Simulation summary

Crystal & Case & Theory & Remark & Segregation energy at the most stable site, relative to the most stable site in bulk Ir (negative = bound) [eV] \\
\hline
Cu at the Σ3(111)[11̄0] symmetric tilt CTB of fcc Ir & 1.3 solute atoms per nm² & DFT (PBEsol) & the same calculation in r2SCAN missed its lab check & -0.22 \\